Computed values

Within r²SCAN, PdSnSe (space group P213) is found to have a tin electric field gradient (V_zz) of 15.5 ×10²¹ V/m², an EFG asymmetry (Sn) of 0.00, a selenium electric field gradient (V_zz) of -1.24 ×10²¹ V/m² and an EFG asymmetry (Se) of 0.00.
Within HSE, NiP2O6 (space group C2/c) is found to have a calculated E_gap of 5.95 eV.
BaLaTe2 (space group P63/mmc) was studied in r2SCAN+rVV10, where its unscreened free-carrier plasma energy ħω_p equals 3.06 eV, its lowest bare plasma energy over all polarisations equals 2.94 eV, its position of the lowest plasmon resonance equals 1.35 eV, its photon-energy span of the clear window above the plasmon equals 0.00 eV, its percentage of solar radiation absorbed by an opaque slab equals 70 % and its daylight transmittance of a 10 nm film equals 83 %.
BaCo(SeO4)2 (space group R-3) was studied in r2SCAN+U shifted to the HSE06 gap, where its long-wavelength index of refraction equals 1.82, its high-frequency dielectric constant equals 3.32, its refractive index at a wavelength of 589 nm equals 1.85, its Δn (long-wavelength limit) equals 0.056, its optical birefringence at 589 nm equals 0.060 and its Abbe number (ν_d) equals 42.
Within r²SCAN, LuCmV2O8 (space group I-4m2) is found to have a ΔE_f of -3.20 eV per atom.
Ba4AgIn (space group P4/mmm) was studied in r²SCAN, where its imaginary part of the dielectric constant due to interband transitions at 0.5 eV equals 38, its imaginary part of the dielectric constant due to interband transitions at 0.75 eV equals 28, its imaginary part of the dielectric constant due to interband transitions at 1 eV equals 26, its imaginary part of the dielectric constant due to interband transitions at 1.25 eV equals 22, its imaginary part of the dielectric constant due to interband transitions at 1.5 eV equals 14 and its imaginary part of the dielectric constant due to interband transitions at 2 eV equals 8.5.
Within r²SCAN, SrNiSnAs (space group Cmcm) is found to have a 3d orbital population per Ni atom (occupied states) of 9.0, a Ni 3d-band center vs. E_F (occupied states) of -1.97 eV, a 5s orbital population per Sn atom (occupied states) of 1.5, a Sn 5s-band center vs. E_F (occupied states) of -7.71 eV, a 5p orbital population per Sn atom (occupied states) of 3.1 and a Sn 5p-band center vs. E_F (occupied states) of -3.14 eV.
Within r2SCAN+U, NiSb2O4 (space group P42/mbc) is found to have an elastic modulus c11 of 75.1 GPa, an elastic modulus c12 of 64.7 GPa, an elastic modulus c13 of 43.3 GPa, an elastic modulus c33 of 136 GPa, an elastic modulus c44 of 25.0 GPa and an elastic modulus c66 of 46.6 GPa.
Within r²SCAN, U2PtC2 (space group I4/mmm) is found to have an absolute value of the spin moment μ_S at the U site (SOC included) of 1.12 μB and a net spin moment μ_S from a spin-orbit calculation of 2.79 μB per formula unit.
Within r²SCAN, Pb2Ga2S5 (space group Pbca) is found to have a 6s orbital population per Pb atom (occupied states) of 1.9, a lead 6s band centre (filled states only, valence band top at zero) of -6.90 eV, a 6p orbital population per Pb atom (occupied states) of 1.4, a 4s orbital population per Ga atom (occupied states) of 1.0, a gallium 4s band centre (filled states only, valence band top at zero) of -7.73 eV and a 4p orbital population per Ga atom (occupied states) of 1.7.
Cr2ZrTaO8 (space group Cmmm) was studied in r2SCAN+U, where its calculated full band gap of the gapped spin channel equals 3.07 eV.
RbUSbO6 (space group Imma) was studied in r2SCAN + spin-orbit coupling, where its r2SCAN-calculated gap including spin-orbit effects equals 1.69 eV.
AsSeS (space group P21) was studied in r2SCAN+rVV10, where its Pugh's ductility index (B/G) equals 2.54, its P-wave velocity V_P equals 2.25 km s⁻¹, its transverse sound velocity equals 1.14 km s⁻¹, its Debye-averaged speed of sound equals 1.28 km s⁻¹, its Debye temperature equals 128 K and its minimum lattice thermal conductivity equals 0.28 W m-1 K-1.
Within r²SCAN, MgNi2Pd8 (space group P-1) is found to have a magnesium electric field gradient (V_zz) of 0.17 ×10²¹ V/m², an EFG asymmetry (Mg) of 0.28, a magnitude of C_Q(Mg) of 0.835 MHz, a highest ν_NQR(Mg) of 0.247 MHz, a nickel electric field gradient (V_zz) of 1.69 ×10²¹ V/m² and an EFG asymmetry (Ni) of 0.77.
Within r²SCAN, Co3Te4 (space group C2/m) is found to have a DOS at E_F with SOC of 0.34 per eV per atom.
Within r2SCAN+U, Ac2ScMoO6 (space group P21/c) is found to have a 4d orbital population per Mo atom (occupied states) of 4.0, a molybdenum 4d band centre (filled states only, valence band top at zero) of -2.78 eV, a 2p orbital population per O atom (occupied states) of 4.8 and an oxygen 2p band centre (filled states only, valence band top at zero) of -3.48 eV.
NaBiO2 (space group C2/c) was studied in r²SCAN, where its elastic modulus c46 equals 6.0 GPa.
Within r2SCAN+rVV10, Cd3PI2Cl (space group Pm) is found to have a mean atoms-in-molecules (AIM) basin volume for Cd of 23.0 Å^3, a mean atoms-in-molecules (AIM) basin volume for P of 30.2 Å^3, a mean atoms-in-molecules (AIM) basin volume for I of 49.1 Å^3 and a mean atoms-in-molecules (AIM) basin volume for Cl of 34.6 Å^3.
Within GW (G0W0 from r2SCAN), murdochite-type Mg6MnO8 is found to have a calculated smallest direct band-gap energy E_g,dir of 5.35 eV, a calculated band-gap energy (incl. SOC) of 5.31 eV, a Z_VBM of 0.74 and a spectral weight of the quasiparticle peak at the CBM of 0.75.
Within r²SCAN, Mg2Au6Al (space group P42/mnm) is found to have an unscreened free-carrier plasma energy ħω_p of 5.70 eV, a lowest bare plasma energy over all polarisations of 5.28 eV, a quasi-static Q_LSPR (−ε_1/ε_2) at 633 nm of 1.7, a percentage of solar radiation absorbed by an opaque slab of 20 %, a daylight transmittance of a 10 nm film of 28 % and a hyperbolic window width of 0.00 eV.
Within r2SCAN+rVV10, Ag2HgSnTe4 (space group I-42m) is found to have a B_0 of 44 GPa.
ZrCl (zirconium monochloride) (space group P-3m1) was studied in r2SCAN+rVV10, where its real part of the relative permittivity at 633 nm equals 8.0 and its imaginary part of the dielectric constant at a wavelength of 633 nm equals 14.
Within r²SCAN, Ag4PbP10 (space group R3m) is found to have an electron density-of-states effective mass of 0.25 m₀, a N_c at 300 K of 3.1e+18 per cm³, an energy separation to the next conduction band of 0.92 eV, a m_h* of 0.44 m₀, a m_dh* of 0.41 m₀ and an effective density of states for holes at T = 300 K of 6.7e+18 per cm³.
Within r2SCAN+rVV10, C4H4N2O2 (space group Pbca) is found to have a magnitude of C_Q(N) of 3.64 MHz and a highest ν_NQR(N) of 2.86 MHz.
SrNiC (space group P4/nmm) was studied in r2SCAN+rVV10, where its unscreened free-carrier plasma energy ħω_p equals 3.73 eV, its lowest bare plasma energy over all polarisations equals 1.35 eV, its position of the lowest plasmon resonance equals 8.18 eV, its quasi-static Q_LSPR (−ε_1/ε_2) at 633 nm equals 0.80, its percentage of solar radiation absorbed by an opaque slab equals 45 % and its daylight transmittance of a 10 nm film equals 50 %.
Within r²SCAN, RhPSe (space group Pca21) is found to have a rhodium electric field gradient (V_zz) of -3.13 ×10²¹ V/m², an EFG asymmetry (Rh) of 0.61, a phosphorus electric field gradient (V_zz) of 9.47 ×10²¹ V/m², an EFG asymmetry (P) of 0.04, a selenium electric field gradient (V_zz) of 17.3 ×10²¹ V/m² and an EFG asymmetry (Se) of 0.06.
TaNiZn (space group Pmma) was studied in r²SCAN, where its tantalum electric field gradient (V_zz) equals -9.29 ×10²¹ V/m², its EFG asymmetry (Ta) equals 0.75, its magnitude of C_Q(Ta) equals 712 MHz, its highest ν_NQR(Ta) equals 143 MHz, its nickel electric field gradient (V_zz) equals 2.02 ×10²¹ V/m² and its EFG asymmetry (Ni) equals 0.59.
C4H7BF2N2O2 (space group P21/c) was studied in r2SCAN+rVV10, where its ΔE_f equals -0.74 eV per atom.
Within r2SCAN+rVV10, AsPS3 (space group Ima2) is found to have a 4s orbital population per As atom (occupied states) of 1.8, an arsenic 4s band centre (filled states only, valence band top at zero) of -10.02 eV, a 4p orbital population per As atom (occupied states) of 2.8, a 3p orbital population per P atom (occupied states) of 2.9, a 3p orbital population per S atom (occupied states) of 4.4 and a sulfur 3p band centre (filled states only, valence band top at zero) of -2.62 eV.
Na2AgICl6 (space group P1) was studied in r2SCAN+rVV10, where its ΔE_f equals -1.07 eV per atom.
Within HSE, Cu2C2N3H2Cl2 (space group Imma) is found to have a calculated E_gap of 1.40 eV.
Within r²SCAN, Ca3Ni7Pd2 (space group R-3m) is found to have a ρλ figure of merit along the worst transport axis of 23.4 ×10⁻¹⁶ Ω m² and a charge-current spin polarization P_j of 19 %.